Computed values

rev-vdW-DF2 predicts that NBN on Ir(111) (remark: this method missed its lab check) has a formation energy (against NH3(g), BH3(g) and H2(g)) of 0.41 eV.

optB88-vdW//rev-vdW-DF2 predicts that SiN(C(CH3)(NCH3))(CH3) adsorbed on Si-terminated IrSi(011) (axes b < a < c) (remark: the same calculation in rev-vdW-DF2 missed its lab check) has a formation energy (against CH4(g), NH3(g), SiH4(g) and H2(g)) of 1.41 eV.

HISS predicts that oxygen interstitial (O_i) in amorphous In2O3 (at a site where it rests at charge 0 as a peroxide ion, with O bonded to In at 2.23 Å, In at 2.31 Å, In at 2.49 Å, and O bonded to In at 2.16 Å, In at 2.43 Å, Fermi level at the conduction band minimum, against ½O2) (remark: a learned potential made the glass; not checked against measurements, and a related check on crystals missed; a single hole may be bound too weakly; one site in one model) has a formation energy (charge -1) of 0.48 eV.

RPBE//rev-vdW-DF2 gives N(CH3)2/TiN(100) with mixed N/Ti termination (remark: the same calculation in rev-vdW-DF2 missed its lab check) a formation energy (against CH4(g), NH3(g) and H2(g)) of 2.24 eV.

HISS predicts that F interstitial in an amorphous In-Zn mixed oxide (In:Zn = 2:1 by moles of metal) (site occupied as fluoride at defect charge -1, F shared by two In cations 2.08 and 2.10 Å away, electron chemical potential at the CBM, ½F2 reference state) (remark: a learned potential made the glass; not checked against measurements; one site in one model) has a formation energy (charge -1) of -3.21 eV.

r²SCAN+rVV10//rev-vdW-DF2 predicts that cyclo[C(C)CCHC(CC)CHCH] adsorbed on Ru(0001) precovered with 9.8 O per nm² (slab area 1.02 × 10⁻¹⁴ cm² per cell) (remark: the same calculation in rev-vdW-DF2 missed its lab check on clean surfaces; the layer rearranges into a higher form than its reference, and a lower one may exist) has a formation energy (against CH4(g) and H2(g)) of 14.75 eV and a change in adsorption energy from the clean surface (positive if weaker) of 3.61 eV.

DD-PBE0 gives interstitial Cl in a non-crystalline In-Ga-Zn mixed oxide (In:Ga:Zn = 2:1:1 by moles of metal) (where the charge -1 state is a chloride ion with Cl bound to one In at 2.42 Å and one Ga at 2.61 Å, Fermi energy at the conduction band edge, relative to half a Cl2 molecule) (remark: a learned potential made the glass; not checked against measurements; one site in one model) a formation energy (charge -1) of -1.23 eV.

r²SCAN+rVV10//rev-vdW-DF2 predicts that CCHCH(O)CCC on Mo(110) (remark: the same calculation in rev-vdW-DF2 missed its lab check) has a formation energy (against CH4(g), H2O(g) and H2(g)) of 6.12 eV.

r2SCAN predicts that missing O atom near the interface of an Al2O3 film on GaN(0001) (depth 1.1 Å in a-Al2O3 from interface 2 with the N face (000-1) of GaN, site with 3 Al neighbours, E_F = E_V(GaN), referenced to isolated O2 molecules) (remark: one site in one model; the defect moves or rebonds away from this site; not checked against measurements) has a formation energy (charge 0) of 6.07 eV and a formation energy (charge -1) of 9.16 eV.

rev-vdW-DF2 predicts that AlBrCl3 on Al-terminated Al3Ta(110) (remark: this method missed its lab check) has a formation energy (against Al(s), HBr(g), HCl(g) and H2(g)) of -6.80 eV.

rev-vdW-DF2 gives CHCHCHCHCHCC on Cu(111) (remark: this method missed its lab check) a formation energy (against CH4(g) and H2(g)) of 10.14 eV.

rev-vdW-DF2 predicts that CCHCHCHC/Al3Sc(111) with mixed Al/Sc termination (remark: this method missed its lab check) has a formation energy (against CH4(g) and H2(g)) of 6.02 eV.

r²SCAN+rVV10//rev-vdW-DF2 gives SiFN(CH3)2 on Si-terminated TaSi2(10-12) (remark: the same calculation in rev-vdW-DF2 missed its lab check) a formation energy (against CH4(g), NH3(g), SiH4(g), HF(g) and H2(g)) of -0.88 eV.

RPBE on r²SCAN geometries predicts that a neutral Mo vacancy in MoSi2 [I4/mmm] (rich limits set by the pure elements or spontaneous vacancies, ignoring other compounds) (remark: not checked against measurements; may not be converged with the cell's size) has a formation energy (Mo-rich) of 3.58 eV and a formation energy (Si-rich) of 2.20 eV.

r2SCAN gives a water molecule taken up intact or as two OH groups by an amorphous oxide of indium, gallium and zinc in the atomic ratio 1:1:4 (at a site beside a void where it rests at charge 0 as two hydroxyls, with O bonded to Zn at 2.06 Å, Zn at 2.14 Å, In at 2.20 Å, and O bonded to Zn at 2.06 Å, In at 2.20 Å, Fermi level at the conduction band minimum, against water vapour) (remark: a learned potential made the glass; not checked against measurements, and a related check on crystals missed; without dispersion; one site in one model) a formation energy (charge 0) of -1.44 eV.

rev-vdW-DF2 gives CHNH2 adsorbed on Si-terminated tetragonal WSi2(112) (remark: this method missed its lab check; the surface itself rearranges) a formation energy (against CH4(g), NH3(g) and H2(g)) of 1.11 eV.

HSE06 (relaxed in HSE06) gives interstitial F in a non-crystalline In-Ga-Zn mixed oxide (In:Ga:Zn = 3:2:1 by moles of metal) (fluoride when the charge is -1, F bridging Ga, In and In at 2.00, 2.30 and 2.51 Å respectively, Fermi level at the CB minimum, chemical potential set by ½F2) (remark: a learned potential made the glass; not checked against measurements; one site in one model) a formation energy (charge -1) of -2.95 eV.

HSE06 (relaxed in HSE06) predicts that the O-site Cl dopant in a-InGaZnO4 (270 K/ps quench) (substituting for O that had bonds to Ga (1.84 Å), Zn (2.05 and 2.18 Å) and In (2.14 Å), n-type limit (E_F at CBM), ½Cl2 and ½O2 reservoirs) (remark: a learned potential made the glass; not checked against measurements; one site in one model) has a formation energy (charge +1) of 2.67 eV and a formation energy (charge -1) of 3.49 eV.

HSE06 gives a Si vacancy near the interface of SiO2 on the polar faces of 4H-SiC (6.4 Å into the 4H-SiC from interface 2, the C face, (000-1), of 4H-SiC against SiO2, at a site bonded to 4 C, Fermi level at the VBM of 4H-SiC, against Si) (remark: one site in one model; not checked against measurements) a formation energy (charge -1) of 9.54 eV, a formation energy (charge -2) of 11.93 eV, a formation energy (charge -3) of 14.64 eV and a formation energy (charge -4) of 17.82 eV.

r2SCAN predicts that In on Al's site near the interface of amorphous Al2O3 on amorphous InGaZnO4 (5.1 Å into the amorphous Al2O3 from interface 1, at a site bonded to 5 O, Fermi level at the VBM of amorphous InGaZnO4, against tetragonal In and fcc Al) (remark: one site in one model; not checked against measurements) has a formation energy (charge 0) of 4.75 eV.

rev-vdW-DF2 gives SiN on Al-terminated RuAl(100) (remark: this method missed its lab check) a formation energy (against NH3(g), SiH4(g) and H2(g)) of 0.00 eV.

optB88-vdW//rev-vdW-DF2 predicts that dmap adsorbed on Si-terminated NiSi2(111) (dmap: 1-dimethylamino-2-propoxide) (remark: the same calculation in rev-vdW-DF2 missed its lab check) has a formation energy (against CH4(g), H2O(g), NH3(g) and H2(g)) of 2.47 eV.

rev-vdW-DF2 predicts that Rh(cyclo[CCHCHCHCH])(C2H4)2 adsorbed on Si-terminated MnP-type RhSi(011) (axes b < a < c) (remark: this method missed its lab check) has a formation energy (against Rh(s), CH4(g) and H2(g)) of 8.67 eV.

HSE06 (relaxed in HSE06) predicts that interstitial Cl in a non-crystalline In-Ga-Zn mixed oxide (In:Ga:Zn = 2:1:2 by moles of metal) (at a site where it rests at charge -1 as a chloride ion, with Cl bonded to Zn at 2.53 Å, In at 2.57 Å, Zn at 2.66 Å, Fermi level at the conduction band minimum, against ½Cl2) (remark: a learned potential made the glass; not checked against measurements; one site in one model) has a formation energy (charge -1) of -0.42 eV.

r²SCAN+rVV10//rev-vdW-DF2 gives SiBr3 adsorbed on Si-terminated ZrSi2(021) (axes c < a < b) (remark: the same calculation in rev-vdW-DF2 missed its lab check) a formation energy (against HBr(g), SiH4(g) and H2(g)) of -3.73 eV.

DD-PBE0 gives one F atom replacing one O atom in amorphous Ga-Zn oxide (Ga:Zn atomic ratio 1:1) (O site originally coordinated by Ga (1.80 Å) and two Zn (1.85, 1.96 Å), E_F at the CBM, referenced to ½F2 and ½O2) (remark: a learned potential made the glass; not checked against measurements; one site in one model; includes a lasting rearrangement of the glass) a formation energy (charge +1) of 0.43 eV.

r²SCAN+rVV10//rev-vdW-DF2 predicts that atomic H adsorbate/CoSi2(110) (mixed Co/Si termination) (remark: the same calculation in rev-vdW-DF2 missed its lab check) has a formation energy (against H2(g)) of -0.41 eV.

r²SCAN+rVV10//rev-vdW-DF2 gives the C(CF3)CHC(CF3)OSiO ring adsorbed on Rh(211) (remark: the same calculation in rev-vdW-DF2 missed its lab check; the slab's lower magnetic state isn't used) a formation energy (against HF(g), CH4(g), H2O(g), SiH4(g) and H2(g)) of 5.25 eV.

HISS predicts that extra H atom at an interstitial site near the amorphous HfO2/amorphous SiO2 interface (amorphous HfO2 layer, 4.0 Å away from interface 2, bonded to 1 oxygen when the charge is +1 and to 3 hafnium when it is -1, Fermi level at the top of the valence band of amorphous HfO2, with respect to H2 molecules) (remark: one site in one model; not checked against measurements) has a formation energy (charge +1) of -3.91 eV.

r2SCAN predicts that interstitial O in amorphous In-Zn oxide (In:Zn = 5:1) (at a site where it rests at charge 0 as a peroxide ion, with O bonded to In at 2.26 Å, In at 2.33 Å, and O bonded to Zn at 2.06 Å, In at 2.29 Å, In at 2.36 Å, Fermi level at the conduction band minimum, against ½O2) (remark: a learned potential made the glass; not checked against measurements, and a related check on crystals missed; a single hole may be bound too weakly; one site in one model) has a formation energy (charge -1) of -0.05 eV.

r²SCAN+rVV10//rev-vdW-DF2 predicts that adsorbed TiHF3 on the Al-terminated γ-TiAl(110) surface (remark: the same calculation in rev-vdW-DF2 missed its lab check; the slab's lower magnetic state isn't used) has a formation energy (against Ti(s), HF(g) and H2(g)) of -7.08 eV.

rev-vdW-DF2 predicts that Hf(HI)(NH) adsorbed on Hf/N-terminated HfN(100) (remark: this method missed its lab check; the program warned about an electronic state; some starts fell apart, so it may be short-lived) has a formation energy (against Hf(s), HI(g), NH3(g) and H2(g)) of -0.98 eV.